First-principles data

Task: estimate the RPBE result for Ta/Al(100) (single adatom) (remark: the same calculation in r2SCAN+rVV10 missed its lab check on barriers; the adatom is metastable, as it's lower once it enters or rearranges the surface).
Answer: adatom–substrate atom exchange barrier 0.097 eV